Calculated properties

Cs2FI (100) (space group P4/mbm), thickness t = 13.1 Å | vdW-DF-C09 | surface energy: 0.3 J/m2
Sc2ZnSnO6 (space group R3), N substitutional on O (N_O) (site 2 of 2), doped with 8.33% nitrogen | HSE03 (remark: doubtful) | theoretical widest gap near the Fermi level: 2.093 eV
ordered Sn0.5Si0.5 (space group I-4m2) | r²SCAN | density of states within about 0.4 eV of the Fermi level: 0.395 states/eV per atom
C3Si5 (space group R3m), (11-20) surface, 6.4 Å film | MEAM (force field) | surface energy: 1.7 J/m2
CuAu-ordered GaAs0.5Sb0.5 | PET-MAD-S 1.6 (machine-learned potential) | highest zone-centre vibration of the computed cell: 245.1 cm⁻¹
InAlN2 (space group Cm), Zn substituting for Al (site 1 of 3), 1 in 9 | r²SCAN | net spin moment of the cell: 1 μB | largest spin moment on one atom: 0.199 μB
WMoS4 (space group Pm), sheet, 1 layer | HSE06@PBE | ionization energy: 6.0 eV
ScGaO3 (space group R32) | TPSS | mean electron mass: 0.41 m_e